Calculated properties

Formula  Space group  Case  Method  Remark  Specific surface energy [J/m2]
Cu$_2$CdO$_4$(211) surface  I4$_1$/a  -  r²SCAN+U+rVV10  may be polar  1.6
ThSnTe$_3$(101) surface  Pnma  -  r²SCAN+rVV10  -  0.2
alpha-AlF3  R-3c  (10-14) surface  r²SCAN  -  1.2
ordered Sn$_{0.75}$Ge$_{0.25}$O$_2$(20$\bar{1}$) surface  P2/m  -  r²SCAN  -  1.3